DFT results

r2SCAN meta-GGA predicts that La2 Mg1 O6 Si1 (I4/m) has a formation energy per atom of -3.44 eV/atom.